Computed values

Formula	Space group	System	Method	Remark	Formation energy [eV per atom]
BaSrMg$_{2}$O$_{8}$	C2	(1,1) superlattice	WC	doubtful: it includes the strain energy of another functional's geometry	-1.68